Computed values

Calculations on Fe2HfO5 (space group P-1) with r2SCAN+U yield a formation energy of -2.4 eV per atom.

With r²SCAN, we obtain for Y2Ni2S5 (space group Cmc21) a formation energy of -1.5 eV per atom.

With r2SCAN+U+rVV10, we obtain for LiCoRh2F12 (space group R-3) a formation energy of -2.0 eV per atom.

Calculations on InAl2As3 (space group Imm2) with r²SCAN yield a formation energy of -0.5 eV per atom.